Computed values

Q: What does RPBE give for 6-atom Cu cluster on the Ti(0001) surface (no reaction with the surface) (remark: the same calculation in r2SCAN+rVV10 missed its lab check; the slab's magnetism may be an artefact)?
A: The energy of the heaped or upright form less the flat-lying form is 1.23 eV.